{"formula": "HfZnO3", "sg": "R3c", "xc": "DFT (PBE)", "mean electron effective mass [electron masses]": 0.39}
{"formula": "ordered SnS1.5Se0.5", "sg": "Cm", "case": "sheet, 2 layers", "xc": "rev-vdW-DF2", "remark": "doubtful", "electron affinity [eV]": 5.40}
{"formula": "ordered Sc0.5Al0.25In0.25N", "sg": "Pmm2", "xc": "DFT-LDA", "mean distance from Al to its 6 nearest neighbours [Å]": 2.151}
{"formula": "CuCaF4", "sg": "I4/mcm", "case": "substitutional S impurity at the F site (SF), 1 in 16", "xc": "SevenNet-0 (machine-learned potential)", "substitution energy [eV]": 4.07}